Computed values

## w-aluminium nitride, O dopant on a N site next to a Zr dopant on an Al site, charge +1, spin 1/2, about Cs symmetry, nucleus: Al with 4 N at 1.86 to 1.90 Å, 3.19 Å from the atom with the most spin, mean of 2 alike
DD-PBE0 on HSE06 geometries results
e²qQ/h of ²⁷Al: -2.75 MHz
Voronoi spin population of the atom: 0.006 electrons